Simulation summary

harmonic transition-state theory on RPBE//rev-vdW-DF2 gives the reaction Ru(Cp)* + O* → Ru* + cyclo[CH(O)CHCHCHCH]* on Ru(10-11) (remark: the path may rise further; a lower path, on which other bonds change too, may exist; only an estimate, as no saddle converged) a log10 of the forward rate coefficient in s⁻¹ per surface site at 200 °C, for unit coverages of the reactants of -21.0, a log10 of the forward rate coefficient in s⁻¹ per surface site at 300 °C, for unit coverages of the reactants of -15.3, a log10 of the forward rate coefficient in s⁻¹ per surface site at 400 °C, for unit coverages of the reactants of -11.4 and a log₁₀(k_−1/s⁻¹), reverse step, per site with θ = 1 for each reacting adsorbate, T = 300 °C of 1.0.
harmonic transition-state theory on RPBE//rev-vdW-DF2 predicts that RhCl(CO)2* + B* → Rh(CO)2* + BCl* on Rh(211) (remark: a lower path, on which other bonds change too, may exist; the barrier may be too low, as DFT didn't follow the whole path) has a log10 of the forward rate coefficient in s⁻¹ per surface site at 200 °C, for unit coverages of the reactants of 2.8, a log10 of the forward rate coefficient in s⁻¹ per surface site at 300 °C, for unit coverages of the reactants of 4.6, a log10 of the forward rate coefficient in s⁻¹ per surface site at 400 °C, for unit coverages of the reactants of 5.8 and a log₁₀(k_−1/s⁻¹), reverse step, per site with θ = 1 for each reacting adsorbate, T = 300 °C of 3.8.